Simulation summary

Task: estimate the r²SCAN on r²SCAN+rVV10 geometries result for a C atom (bonded to H and 2 C, and to 2 W of the surface; C-C 1.46 to 1.47 Å, C-surface W 2.43 to 2.45 Å; one of 2 alike) of intact adsorbed PhSH on bare W(110) slab (adsorbed at a surface density of 0.88 × 10¹⁴ per cm²) (remark: at best metastable, as a reacted form is lower).
Answer: Bader charge on C in the ground state -0.29 e, Bader charge on core-ionised C, counting the hole's positive charge -1.21 e, change in adsorbate Bader electron population from the ground state to the core-hole state (overestimates electron transfer) 0.84 and range of initial-state C 1s core-level shifts among like atoms (max − min) 0.20 eV